Q: What does HSE06 give for Au₂F₈LiNa (C2/m, no. 12) (+1.2% isotropic strain within the (001) plane)?
A: The longest distance from F to its first shell of neighbours is 1.930 Å and the strain normal to the (001) plane is -0.856 %.

Task: estimate the r2SCAN+D3(BJ) result for AsFO (P-1, no. 2) (pressure: 4 GPa).
Answer: longest distance from F to its first shell of neighbours 1.775 Å and change in volume -15.88 %